First-principles data

When a substitutional Ta impurity at the Nb site (site 2 of 3) in WNb3SeTe7 (Cm) (1 of 9 replaced) is calculated with HSE, the D(E) averaged from about 0.4 eV below to about 0.4 eV above E_F is 0.506 states/eV per atom.
We ran WC on vanadium(III) oxyfluoride (P41212) and found that its D(E) averaged from about 0.4 eV below to about 0.4 eV above E_F is 0.684 states/eV per atom, its spin polarization near the Fermi level is 100 % and its largest single-site spin moment (m_max) is 1.867 μ_B.
When PbTi2N (R-3m) is calculated with GGA-PBEsol, the D(E) averaged from about 0.4 eV below to about 0.4 eV above E_F is 0.627 states/eV per atom.
We ran AM05 on Bi2GaZr3Ta2Hf (Amm2) and found that its D(E) averaged from about 0.4 eV below to about 0.4 eV above E_F is 0.688 states/eV per atom.
When a neutral interstitial O atom in InCu6Ag (P-6m2) (24-site supercell) is calculated with r²SCAN, the D(E) averaged from about 0.4 eV below to about 0.4 eV above E_F is 0.261 states/eV per atom.
When TaTiPtAl3 (P63mc) is calculated with BLYP, the D(E) averaged from about 0.4 eV below to about 0.4 eV above E_F is 0.742 states/eV per atom and the alloy formation enthalpy from the P63/mmc parent compounds Ta2PtAl3 and Ti2PtAl3 is 12.96 meV/atom.
We ran r²SCAN on a neutral Zr monovacancy (12-fold site) in Zr4O (Pm-3m) (40-site supercell) and found that its D(E) averaged from about 0.4 eV below to about 0.4 eV above E_F is 0.784 states/eV per atom.
We ran r²SCAN on a neutral Ir self-interstitial in IrZrY (P31m) (27-site supercell) and found that its D(E) averaged from about 0.4 eV below to about 0.4 eV above E_F is 0.841 states/eV per atom.
When a substitutional Pb impurity at the In site in InSr5Ge2 (Fmmm) (1 of 4 replaced) is calculated with r²SCAN+rVV10, the D(E) averaged from about 0.4 eV below to about 0.4 eV above E_F is 0.674 states/eV per atom.
When Pt9Mg2Ca (R-3m) is calculated with r²SCAN, the D(E) averaged from about 0.4 eV below to about 0.4 eV above E_F is 0.581 states/eV per atom.
We ran r²SCAN on a substitutional Ga impurity at the Si site (site 3 of 3) in Ta3Ti3Si4 (C2) (1 of 12 replaced) and found that its D(E) averaged from about 0.4 eV below to about 0.4 eV above E_F is 0.363 states/eV per atom.
We ran r²SCAN on a neutral Ba monovacancy (5-fold site) in Al5InBa5 (P-6m2) (33-site supercell) and found that its D(E) averaged from about 0.4 eV below to about 0.4 eV above E_F is 0.657 states/eV per atom.
When a substitutional Ga impurity at the Sn site in Sn2AlMgSr (I-4m2) (1 of 10 replaced) is calculated with rev-vdW-DF2, the D(E) averaged from about 0.4 eV below to about 0.4 eV above E_F is 0.393 states/eV per atom.
When a neutral Ge self-interstitial in Mg4BaGe2Si (P4/mmm) (32-site supercell) is calculated with MGGAC, the D(E) averaged from about 0.4 eV below to about 0.4 eV above E_F is 0.165 states/eV per atom.
When a neutral B monovacancy (site 1 of 2) in WTiB2 (Amm2) (28-site supercell) is calculated with HISS, the D(E) averaged from about 0.4 eV below to about 0.4 eV above E_F is 0.212 states/eV per atom.
We ran optPBE-vdW on Ag3As2O8 (P-1) and found that its D(E) averaged from about 0.4 eV below to about 0.4 eV above E_F is 0.336 states/eV per atom.